diamond cubic silicon (Fd$\bar{3}$m, #227), Ta$_{\mathrm{i}}$ defect, total spin moment of 2 μB in the +1 charge state and 1 μB in the 0 charge state; r²SCAN (remark: the spin is unsure; such energies were too low in their lab check); vertical emission energy if radiative (electron capture at charge +1) 0.35 eV; vertical photoionization energy (electron release from charge 0) 0.49 eV; vertical emission energy if radiative (hole capture at charge 0) 0.28 eV; vertical photoionization energy (hole release from charge +1) 0.42 eV
amorphous Si$_2$N$_2$O with surface coverages of 1.7 nm⁻² for NH$_2$, 3.4 nm⁻² for OH and 3.4 nm⁻² for NH, SiH4 adsorbed, surface cell area 1.18 nm²; transition-state theory on HSE06-D3(BJ)//r2SCAN+rVV10 (remark: not checked against measurements; one patch of a glass that a learned potential made; the slab has a lower form); Arrhenius activation energy of molecular desorption (250 °C) 0.23 eV; log10 of the rate constant of molecular desorption in s⁻¹ (150 °C) 11.5; log10 of the rate constant of molecular desorption in s⁻¹ (250 °C) 12.1; log10 of the rate constant of molecular desorption in s⁻¹ (350 °C) 12.4; log10 of the rate constant of molecular desorption in s⁻¹ (450 °C) 12.6